Simulation summary

| formula | symmetry | system | theory | remark | result |
|---|---|---|---|---|---|
| 4H-SiC | - | carbon vacancy, 4H, C(k) site, q = +1, S = 1/2, approx. Cs symmetry | HSE | - | net spin on all the C atoms 0.27 electrons; net spin on all the Si atoms 0.73 electrons |
| α-quartz SiO2 | P3_221 | complex of substitutional carbon on the oxygen site and a copper interstitial defect, q = 0, S = 1/2, approximately C1 symmetry | HSE | - | net spin on all the C atoms 0.71 electrons; net spin on all the Cu atoms 0.12 electrons; net spin on all the O atoms 0.10 electrons; net spin on all the Si atoms 0.06 electrons |
| β-Si3N4 | P6_3/m | complex of substitutional carbon on the nitrogen site and substitutional carbon on the nitrogen site, charge -1, spin 1/2, on the N site with 3 Si at a mean 1.73 Å and the N site with 3 Si at a mean 1.73 Å, about C3h symmetry | r2SCAN on HSE06 geometries | this charge is never the stable one | net spin on all the C atoms 0.81 electrons; net spin on all the N atoms 0.11 electrons; net spin on all the Si atoms 0.08 electrons |
| cubic C | Fd-3m | nitrogen interstitial defect, 0 charge state, S = 1/2, near-C2v symmetry | HSE | - | net spin on all the C atoms 0.99 electrons; net spin on all the N atoms 0.01 electrons |